Calculated properties

| Crystal | System | Method | Remark | Result |
|---|---|---|---|---|
| amorphous phase of In-Ga-Zn-O with 3:2:1 cation stoichiometry | O atom (bonded to 3 In; 2.84 Å from the defect) at interstitial H (charge -1; as a hydroxyl; nearest metals Ga at 2.3 Å, In at 2.3 Å, In at 2.6 Å, In at 2.9 Å and Ga at 2.9 Å) | r2SCAN | not checked against measurements; a learned potential made the glass; it may ionize in a larger cell; metals trap two of the electrons, and in HSE06 such forms are almost never as stable as charge +1; without the cell's charged background, about 0.2 eV higher per unit of positive charge; with the core hole its sign may differ | ΔE_B(O 1s, initial state) with respect to the pristine-film O average -0.37 eV; initial-state O 1s core-level shift (CLS) from the same atom's binding energy in the pristine structure 0.08 eV |
| amorphous In-Ga-O with In:Ga = 3:1 | O atom (bonded to 3 In; 2.68 Å from the defect) at interstitial H (charge -1; as H on metal; nearest metals In at 1.8 Å, In at 2.1 Å, In at 2.3 Å, In at 2.8 Å and In at 3.5 Å) | r2SCAN | not checked against measurements; a learned potential made the glass; usually not the lowest form at this charge; without the cell's charged background, about 0.2 eV higher per unit of positive charge; with the core hole its sign may differ | ΔE_B(O 1s, initial state) with respect to the pristine-film O average -0.67 eV; initial-state O 1s core-level shift (CLS) from the same atom's binding energy in the pristine structure -0.12 eV |
| amorphous In-Ga-O with In:Ga = 2:1 | O atom (bonded to 3 In and 1 Ga; 2.38 Å from the defect) at interstitial H (charge -1; as H on metal; nearest metals In at 1.9 Å, In at 2.0 Å, In at 2.3 Å, Ga at 3.2 Å and In at 3.3 Å) | r2SCAN | not checked against measurements; a learned potential made the glass; usually not the lowest form at this charge; without the cell's charged background, about 0.2 eV higher per unit of positive charge; with the core hole its sign may differ | ΔE_B(O 1s, initial state) with respect to the pristine-film O average 0.14 eV; initial-state O 1s core-level shift (CLS) from the same atom's binding energy in the pristine structure -0.67 eV |
| amorphous In-Ga oxide (In:Ga = 1:5) | O atom (bonded to 1 In and 2 Ga; 2.96 Å from the defect) at an O vacancy with two H 3.9 and 4.1 Å away (charge 0; as two H on metals; the missing O was bonded to 3 Ga; the metals nearest to the vacant site are Ga at 2.1 Å, Ga at 2.1 Å, Ga at 2.8 Å, Ga at 2.9 Å and Ga at 2.9 Å) | r2SCAN | not checked against measurements; a learned potential made the glass; includes a lasting rearrangement of the glass; with the core hole its sign may differ | ΔE_B(O 1s, initial state) with respect to the pristine-film O average -0.48 eV; initial-state O 1s core-level shift (CLS) from the same atom's binding energy in the pristine structure 0.05 eV |
| amorphous In-Zn-O with In:Zn = 2:1 | O atom (bonded to 3 In and 1 Zn; 3.60 Å from the defect) at interstitial H (charge -1; as H on metal; nearest metals Zn at 1.7 Å, In at 1.9 Å, Zn at 2.8 Å, Zn at 3.0 Å and Zn at 3.4 Å) | r2SCAN | not checked against measurements; a learned potential made the glass; usually not the lowest form at this charge; includes a lasting rearrangement of the glass; without the cell's charged background, about 0.2 eV higher per unit of positive charge; with the core hole its sign may differ | ΔE_B(O 1s, initial state) with respect to the pristine-film O average 0.11 eV; initial-state O 1s core-level shift (CLS) from the same atom's binding energy in the pristine structure -0.12 eV |
| amorphous Ga2O3 | O atom (bonded to 3 Ga; 2.33 Å from the defect) at an O vacancy (charge +2; the missing O was bonded to 4 Ga; nearest metals Ga at 2.1 Å, Ga at 2.2 Å, Ga at 2.3 Å, Ga at 2.5 Å and Ga at 3.4 Å) | r2SCAN | not checked against measurements; a learned potential made the glass; without the cell's charged background, about 0.2 eV higher per unit of positive charge; with the core hole its sign may differ | ΔE_B(O 1s, initial state) with respect to the pristine-film O average 0.24 eV; initial-state O 1s core-level shift (CLS) from the same atom's binding energy in the pristine structure 0.72 eV |
| amorphous In-Ga-O with In:Ga = 1:2 | O atom (neighbours Ga at 1.86 Å (which has 4 O), Ga at 1.87 Å (4 O), In at 2.10 Å (4 O)), quenched, defect-free, sample ID 7 | r2SCAN | not checked against measurements; a learned potential made the glass | ΔE_B(O 1s, initial state) with respect to the pristine-film O average 0.12 eV |
| amorphous In-Zn-O with In:Zn = 1:5 | O atom (bonded to 1 In and 3 Zn; 3.08 Å from the defect) at an O vacancy (charge +2; the missing O was bonded to 4 Zn; nearest metals Zn at 2.1 Å, Zn at 2.4 Å, Zn at 2.5 Å, Zn at 3.1 Å and Zn at 3.2 Å) | r2SCAN | not checked against measurements; a learned potential made the glass; includes a lasting rearrangement of the glass; without the cell's charged background, about 0.2 eV higher per unit of positive charge; with the core hole its sign may differ | ΔE_B(O 1s, initial state) with respect to the pristine-film O average 0.14 eV; initial-state O 1s core-level shift (CLS) from the same atom's binding energy in the pristine structure -0.15 eV |